DFT results

With r²SCAN, we obtain for Fd-3m diamond containing 5.5×10²¹ cm⁻³ of substitutional B (3.12% of all C sites) (periodic array of neutral dopants, at the undoped r2SCAN lattice) a ⟨Δa/a⟩ expected on full cell relaxation of 0.322 % and a dopant lattice expansion coefficient β = (Δa/a)/N of 0.58 Å³.
With r2SCAN+rVV10, we obtain for γ-InSe (R3m) with Sn on 2% of the In sites (3.4×10²⁰ cm⁻³) (bulk layered crystal, periodic array of neutral dopants, site beside 3 Se and 1 In (in its layer's upper half, along z), at the undoped r2SCAN+rVV10 lattice, site symmetry m) (remark: not checked against measurements; another form is close in energy, and other methods may prefer it) a ⟨Δa/a⟩ expected on full cell relaxation of 0.060 %, a (c − c₀)/c₀ expected on cell optimisation of 0.120 %, a stress-free strain perpendicular to c of 0.030 %, a dopant lattice expansion coefficient β = (Δa/a)/N of 1.77 Å³ and a computed change in Eg due only to the lattice strain from the dopants of 0.002 eV.
Calculations on 2H-MoS2 (space group P63/mmc) with N replacing 2.08% of the S atoms (7.7×10²⁰ cm⁻³) (bulk layered crystal, periodic array of neutral dopants, at the undoped r2SCAN+rVV10 lattice) with r2SCAN+rVV10 (remark: not checked against measurements) yield a ⟨Δa/a⟩ expected on full cell relaxation of -0.230 %, a (c − c₀)/c₀ expected on cell optimisation of -0.483 %, a stress-free strain perpendicular to c of -0.104 %, a dopant lattice expansion coefficient β = (Δa/a)/N of -3.00 Å³ and a computed change in Eg due only to the lattice strain from the dopants of -0.024 eV.
Calculations on silicon-doped anatase TiO2 (I41/amd), 6.25% Ti-site substitution, 1.8×10²¹ cm⁻³ (periodic array of neutral dopants, at the undoped r2SCAN lattice) with r²SCAN (remark: not checked against measurements) yield a ⟨Δa/a⟩ expected on full cell relaxation of -0.511 %, a (c − c₀)/c₀ expected on cell optimisation of -0.498 %, a stress-free strain perpendicular to c of -0.518 %, a dopant lattice expansion coefficient β = (Δa/a)/N of -2.79 Å³ and a computed change in Eg due only to the lattice strain from the dopants of 0.020 eV.
Calculations on InAs (F-43m) at 6.25% Sn occupancy of the As site (1.1×10²¹ Sn atoms per cm³) (periodic array of neutral dopants, at the undoped r2SCAN+rVV10 lattice) with r²SCAN (remark: not checked against measurements) yield a ⟨Δa/a⟩ expected on full cell relaxation of 0.473 %, a dopant lattice expansion coefficient β = (Δa/a)/N of 4.26 Å³ and a computed change in Eg due only to the lattice strain from the dopants of -0.078 eV.
Calculations on 2H-MoTe2 (space group P63/mmc) with Ta replacing 4.17% of the Mo atoms (5.4×10²⁰ cm⁻³) (bulk layered crystal, periodic array of neutral dopants, at the undoped r2SCAN+rVV10 lattice) with r2SCAN+rVV10 (remark: not checked against measurements; rough, as the carriers share unlike valleys) yield a ⟨Δa/a⟩ expected on full cell relaxation of -0.006 %, a (c − c₀)/c₀ expected on cell optimisation of -0.563 %, a stress-free strain perpendicular to c of 0.273 %, a dopant lattice expansion coefficient β = (Δa/a)/N of -0.11 Å³ and a computed change in Eg due only to the lattice strain from the dopants of -0.037 eV.